Calculated properties

HSE06 on r²SCAN geometries run on a-InGaZnO4 model prepared by cooling at 270 K/ps, Zn atom (bonded to 4 O; 2.78 Å from the defect) at interstitial H (charge +1; as a hydroxyl; nearest metals In at 2.7 Å, Zn at 2.8 Å, In at 2.8 Å, In at 3.1 Å and In at 3.1 Å) (remark: such values missed their lab check; a learned potential made the glass; includes a lasting rearrangement of the glass) finished: quadrupole coupling C_Q of ⁶⁷Zn = 25.7 MHz